Computed values

We ran CHGNet 0.3.0+D3(BJ) (machine-learned potential) on ordered CsNiCl1.5I1.5 (#8) (uniaxially strained by -1% along [001]) and found that its volume is 31 Å^3/atom.
We ran DFT-PBE on rutile-type tungsten dioxide and found that its density of states N(E) averaged over approximately E_F ± 0.2 eV is 0.309 states/eV per atom.